DFT results

According to DFT (PBEsol), monoclinic Al₆As₅P (Cm, no. 8) has a ρ of 3.493 g/cm³, an average nearest-neighbor distance ⟨d_NN⟩ of 2.422 Å, a lattice parameter a of 6.913 Å, a unit-cell parameter b of 11.97 Å, a c-axis lattice parameter of 6.913 Å and a lattice parameter β (conventional cell) of 109.5 deg. At the DFT (PBE) level, cubic intermetallic Ni₈Mg₃MnSn₄ (Pm-3m, no. 221) shows a ρ of 7.656 g/cm³, an average nearest-neighbor distance ⟨d_NN⟩ of 2.629 Å, a lattice parameter a of 6.150 Å, an avg. distance from Mn to its 8 NNs of 2.594 Å and an avg. distance from Mg to its 8 NNs of 2.687 Å. According to DFT (PBE), GeCSi2O8 (C2) has a ρ of 3.006 g/cm³, an average nearest-neighbor distance ⟨d_NN⟩ of 1.545 Å, an avg. distance from Ge to its 4 NNs of 1.757 Å and an avg. distance from C to its 4 NNs of 1.396 Å. At the DFT (PBEsol) level, triclinic GeO₆SiSn (P1, no. 1) shows a ρ of 4.043 g/cm³, an average nearest-neighbor distance ⟨d_NN⟩ of 1.706 Å, a lattice parameter a of 4.895 Å, a unit-cell parameter b of 5.176 Å, a c-axis lattice parameter of 5.772 Å and an avg. distance from Si to its 4 NNs of 1.637 Å. At the DFT-LDA level, Pb2HfTiO6 (I4/m) shows a ρ of 9.762 g/cm³, an average nearest-neighbor distance ⟨d_NN⟩ of 2.092 Å, a lattice parameter a of 5.590 Å, a c-axis lattice parameter of 8.022 Å and an avg. distance from Pb to its 12 NNs of 2.815 Å. According to DFT (PBEsol), Li3In2CoO6 (C2/m) has a ρ of 5.622 g/cm³, an average nearest-neighbor distance ⟨d_NN⟩ of 2.010 Å, a lattice parameter a of 5.283 Å, a unit-cell parameter b of 9.352 Å, a c-axis lattice parameter of 5.096 Å and a lattice parameter β (conventional cell) of 108.0 deg. According to DFT (PBEsol), cubic CrNi₂S₄ (chromium nickel sulfide) (Fd-3m, no. 227) has a ρ of 4.819 g/cm³, an average nearest-neighbor distance ⟨d_NN⟩ of 2.171 Å, a lattice parameter a of 9.362 Å and an avg. distance from Cr to its 4 NNs of 2.126 Å. According to r2SCAN meta-GGA, monoclinic As₃GaIn₅Sb₃ (Cm, no. 8) has a ρ of 5.555 g/cm³, an average nearest-neighbor distance ⟨d_NN⟩ of 2.646 Å, a lattice parameter a of 19.30 Å, a unit-cell parameter b of 4.435 Å, a c-axis lattice parameter of 8.856 Å and a lattice parameter β (conventional cell) of 103.2 deg. At the DFT (PBEsol) level, rhombohedral ScInGa₂O₆ (scandium indium gallium oxide) (R3, no. 146) shows a ρ of 6.071 g/cm³, an average nearest-neighbor distance ⟨d_NN⟩ of 1.968 Å, a lattice parameter a of 5.214 Å, a c-axis lattice parameter of 13.78 Å, an avg. distance from Sc to its 6 NNs of 2.114 Å and an avg. distance from In to its 6 NNs of 2.179 Å. According to r2SCAN meta-GGA, orthorhombic intermetallic HfScW₂V₂ (Imm2, no. 44) has a ρ of 11.10 g/cm³, an average nearest-neighbor distance ⟨d_NN⟩ of 2.776 Å, a lattice parameter a of 5.287 Å, a unit-cell parameter b of 5.302 Å, a c-axis lattice parameter of 7.400 Å and an avg. distance from V to its 6 NNs of 2.638 Å. According to DFT (PBEsol), Al5InAs5P (Cm) has a ρ of 3.900 g/cm³, an average nearest-neighbor distance ⟨d_NN⟩ of 2.436 Å, a lattice parameter a of 6.996 Å, a unit-cell parameter b of 12.11 Å, a c-axis lattice parameter of 6.986 Å and a lattice parameter β (conventional cell) of 109.4 deg. At the r2SCAN meta-GGA level, monoclinic AlB₅N₈Sc₂ (Cm, no. 8) shows a ρ of 3.303 g/cm³, an average nearest-neighbor distance ⟨d_NN⟩ of 1.566 Å, a lattice parameter a of 10.05 Å, a unit-cell parameter b of 5.607 Å, a c-axis lattice parameter of 5.090 Å and a lattice parameter β (conventional cell) of 97.35 deg. At the DFT (PBEsol) level, orthorhombic Ge₂Hf₃Si₂Ti (Fmmm, no. 69) shows a ρ of 9.594 g/cm³, an average nearest-neighbor distance ⟨d_NN⟩ of 2.691 Å, a lattice parameter a of 7.593 Å, a unit-cell parameter b of 7.632 Å, a c-axis lattice parameter of 9.375 Å and an avg. distance from Ti to its 12 NNs of 2.910 Å. At the DFT (PBEsol) level, IrRu3 (Imm2) shows a ρ of 15.24 g/cm³, an average nearest-neighbor distance ⟨d_NN⟩ of 2.642 Å, a lattice parameter a of 2.701 Å, a unit-cell parameter b of 8.547 Å, a c-axis lattice parameter of 4.677 Å and an avg. distance from Ru to its 12 NNs of 2.673 Å. At the DFT (PBEsol) level, monoclinic Al₃B₂InP₆ (Cm, no. 8) shows a ρ of 3.142 g/cm³, an average nearest-neighbor distance ⟨d_NN⟩ of 2.157 Å, a lattice parameter a of 13.96 Å, a unit-cell parameter b of 3.623 Å, a c-axis lattice parameter of 8.732 Å and a lattice parameter β (conventional cell) of 105.3 deg. According to r2SCAN+D3(BJ), ReMoP2I2 (Pmc21) has a ρ of 7.390 g/cm³, an average nearest-neighbor distance ⟨d_NN⟩ of 2.478 Å, a lattice parameter a of 3.446 Å, a unit-cell parameter b of 12.60 Å, a c-axis lattice parameter of 6.187 Å and an avg. distance from Re to its 8 NNs of 2.701 Å. According to DFT (PBEsol), AlIn2Ga3Sb6 (P31m) has a ρ of 5.403 g/cm³, an average nearest-neighbor distance ⟨d_NN⟩ of 2.678 Å, a lattice parameter a of 7.634 Å, a c-axis lattice parameter of 7.285 Å, an avg. distance from In to its 4 NNs of 2.794 Å and an avg. distance from Al to its 4 NNs of 2.650 Å. According to DFT (PBEsol), tetragonal InGaTe₅ (indium gallium telluride) (I-4, no. 82) has a ρ of 6.157 g/cm³, an average nearest-neighbor distance ⟨d_NN⟩ of 2.736 Å, a lattice parameter a of 7.925 Å, a c-axis lattice parameter of 7.064 Å, an avg. distance from Ga to its 4 NNs of 2.664 Å and an avg. distance from In to its 4 NNs of 2.813 Å. At the rev-vdW-DF2 level, monoclinic TiMnIr₂Br₁₂ (titanium manganese iridium bromide) (C2, no. 5) shows a ρ of 5.528 g/cm³, an average nearest-neighbor distance ⟨d_NN⟩ of 2.504 Å, a lattice parameter a of 12.34 Å, a unit-cell parameter b of 11.07 Å, a c-axis lattice parameter of 6.455 Å and a lattice parameter β (conventional cell) of 99.69 deg. At the DFT (PBEsol) level, monoclinic Al₃As₃GaIn₂P₃ (Cm, no. 8) shows a ρ of 4.174 g/cm³, an average nearest-neighbor distance ⟨d_NN⟩ of 2.414 Å, a lattice parameter a of 6.987 Å, a unit-cell parameter b of 12.11 Å, a c-axis lattice parameter of 6.964 Å and a lattice parameter β (conventional cell) of 109.5 deg. At the DFT (PBEsol) level, cubic intermetallic Fe₃Ni (Fm-3m, no. 225) shows a ρ of 8.460 g/cm³, an average nearest-neighbor distance ⟨d_NN⟩ of 2.434 Å, a lattice parameter a of 5.621 Å, an avg. distance from Fe to its 8 NNs of 2.434 Å and an avg. distance from Ni to its 8 NNs of 2.434 Å. According to DFT (PBE), hexagonal intermetallic Li₅Zn (P-62m, no. 189) has a ρ of 1.593 g/cm³, an average nearest-neighbor distance ⟨d_NN⟩ of 2.827 Å, a lattice parameter a of 5.045 Å, a c-axis lattice parameter of 4.732 Å, an avg. distance from Li to its 12 NNs of 2.914 Å and an avg. distance from Zn to its 12 NNs of 2.883 Å. According to DFT (PBEsol), Na4Mg2Se3S (Fmm2) has a ρ of 2.529 g/cm³, an average nearest-neighbor distance ⟨d_NN⟩ of 2.677 Å, a lattice parameter a of 9.018 Å, a unit-cell parameter b of 9.031 Å, a c-axis lattice parameter of 13.21 Å and an avg. distance from Se to its 6 NNs of 2.783 Å. At the DFT (PBE) level, In3GaS6 (R3) shows a ρ of 4.615 g/cm³, an average nearest-neighbor distance ⟨d_NN⟩ of 2.526 Å, a lattice parameter a of 6.553 Å, a c-axis lattice parameter of 17.61 Å, an avg. distance from In to its 6 NNs of 2.659 Å and an avg. distance from Ga to its 6 NNs of 2.516 Å.